DFT results

PtSnS4, ultrathin sheet | LDA | VBM depth below vacuum 6.19 eV
Y2ScGaAlN5 (space group Cm) | r2SCAN+rVV10 | calculated bandgap 1.34 eV